When gaseous SnH3Cl⁺ (doublet, cation of: chlorotrihydridotin) is calculated with ωB97X-D3(BJ), the max. bond angle H-Sn-H is 131 °.